According to HSE06, Ba2BiBrCa2Te2 (I4/mmm, #139) has a computed bandgap of 1.18 eV. At the rSCAN level, N2Sc3 (P-3m1, #164) ((0001)-plane biaxial strain: +1.5%) shows a density of electronic states g(E) within roughly 0.2 eV on either side of the Fermi level of 0.325 states/eV per atom. According to LDA, Co2RhTi3 (P4/mmm, #123) has a density of electronic states g(E) within roughly 0.4 eV on either side of the Fermi level of 1.257 states/eV per atom. According to PBEsol, In3GaSb4 (P-43m) has an empirical Vickers hardness estimate of 3.348 GPa, a polycrystalline P-wave velocity of 3.620 km/s, a polycrystalline transverse sound velocity of 1.979 km/s and a Debye temperature from elastic constants of 204.8 K. At the r²SCAN level, hafnia (Pca2_1, #29) shows a lowest optical-branch frequency at the BZ center (negative for an imaginary mode) of 122.0 cm^-1, an orientationally averaged electronic relative permittivity εr,∞ of 4.701 and a n_avg (long-wavelength limit, mean over directions) of 2.168. Measurements on HfO2 (phase not stated) find an electronic permittivity of 4 (refractive index squared) and a refractive index of 2.08 (at 480 nm). At the PBEsol level, Cd4S2SeTe (R3m, #160) shows an isotropic shear modulus μ (Hill approximation) of 15.35 GPa, an aggregate Young's modulus Y (VRH) of 41.93 GPa, a second-order elastic constant C11 of 76.97 GPa, a second-order elastic constant C12 of 41.32 GPa, a second-order elastic constant C13 of 36.74 GPa and a second-order elastic constant C33 of 84.17 GPa. According to r²SCAN+D3(BJ), Sb2Se5Sn (P1, #1) ((001)-plane biaxial strain: -0.8%) has a distance from Sn to its farthest first-shell neighbor of 2.564 Å and an εzz (z normal to the (001) plane) of 0.583 %. At the OFR2 level, A15 AuV3 (Pm-3n, #223) ((001)-plane biaxial strain: -2.4%) shows a strain energy Es of 23.61 meV atom⁻¹ and an average in-plane normal stress (+ tensile, − compressive) of -11.58 GPa. According to PET-OMat-S+D3(BJ) (machine-learned potential), Cd5S2Te3 (Imm2) has an incompressibility of 45 GPa. At the PBEsol level, AsHf2Mg2P3 (Pm, #6) shows a lowest optical-branch frequency at the BZ center (negative for an imaginary mode) of 57.17 cm^-1. According to r²SCAN, AsBe4Li4P3 (Imm2, #44) has a lowest optical-branch frequency at the BZ center (negative for an imaginary mode) of 98.34 cm^-1. According to LDA, AlFeO2Sr6 (Fm-3m, #225) (-1.5% [111] uniaxial strain, lateral dimensions fixed) has a net magnetization of 0.22 μB/atom. According to r²SCAN, Cd3HgS2Se2 (R3m, #160) ((10-10)-plane biaxial strain: +3%) has a strain energy Es of 11.02 meV atom⁻¹ and an average in-plane normal stress (+ tensile, − compressive) of 2.160 GPa. According to PBEsol, Ga5InSb6 (R3, #146) ((0001)-plane biaxial strain: +1%) has a mean atomic volume of 29.9 Å^3/atom. According to PBEsol, NbV3W2 (P3m1, #156) has a mean atomic volume of 14.6 Å^3/atom. At the r²SCAN level, As3In4N (R3m, #160) ((0001)-plane biaxial strain: -0.8%) shows a density of electronic states g(E) within roughly 0.2 eV on either side of the Fermi level of 0.084 states/eV per atom, a strain energy Es of 1.232 meV atom⁻¹ and an average in-plane normal stress (+ tensile, − compressive) of -0.994 GPa. According to HSE06, O6PbRuTe (P312, #149) ((0001)-plane biaxial strain: -2%) has a computed bandgap of 1.68 eV. At the PBEsol level, Hf2Ti3Ir (R-3m) (remark: without LO-TO splitting) shows a top zone-centre optical mode of 359 cm^-1. At the PBEsol level, Hf2PtS8Zr (C2/m, #12) (remark: without LO-TO splitting) shows a top zone-centre optical mode of 333 cm^-1. At the PET-MAD-S 1.6 (machine-learned potential) level, MoO6W (Cmm2, #35) shows a highest Γ-point phonon frequency of the simulation cell of 1001 cm^-1. At the HSE06 level, Cd3CoO4 (Pmmm, #47) shows a maximum spin magnetic moment on a single atom of 2.710 μ_B. According to PBEsol, N5PSc2Si2Sr2 (P1, #1) has a mean atomic volume of 15.0 Å^3/atom. According to HSE12s+SOC, CuHfSc2 (P4/mmm, #123) has a second-order elastic constant C13 of 57.29 GPa, a second-order elastic constant C33 of 130.4 GPa, a second-order elastic constant C44 of 56.03 GPa, a Hill-averaged Poisson ratio of 0.267, a polycrystalline P-wave velocity of 4.590 km/s and a polycrystalline transverse sound velocity of 2.586 km/s. According to PBEsol, Bi4O7 (P-1) (+2% biaxial strain in the (001) plane, other dimensions held) (remark: doubtful) has an orientationally averaged electronic relative permittivity εr,∞ of 7.120 and a n_avg (long-wavelength limit, mean over directions) of 2.668. According to LDA, indium(III) arsenate (Cmmm, #65) has a formation energy from the elements of -1.46 eV atom⁻¹. Experimentally, InAsO4 (phase not stated) has a formation enthalpy of -1.69 eV/atom (298 K). According to r²SCAN, Sb3Sr (C2/m, #12) has a formation energy from the elements of -0.54 eV atom⁻¹. According to PBEsol, Co2GaY2 (Immm, #71) (remark: without LO-TO splitting) has a top zone-centre optical mode of 205 cm^-1. According to MACE-MPA-0 (machine-learned potential), A15 IrNb3 ((001)-plane biaxial strain: +1%) has a strain energy Es of 4.071 meV atom⁻¹ and an average in-plane normal stress (+ tensile, − compressive) of 3.701 GPa. According to HSE06, AlAsB3N3 (R3m, #160) has a formation energy from the elements of -0.46 eV atom⁻¹. According to HSE06, Cu3TiS2Te2 (Cmm2) (remark: doubtful: it includes the strain energy of another functional's geometry) has a formation energy from the elements of -0.60 eV atom⁻¹. At the HSE12s+SOC level, Nb4TaCN4 (P-6m2) shows a density of electronic states g(E) within roughly 0.2 eV on either side of the Fermi level of 0.224 states/eV per atom. According to GFN1-xTB (tight binding), GaInN2 (Pmc2_1, #26) has a mean atomic volume of 14.9 Å^3/atom.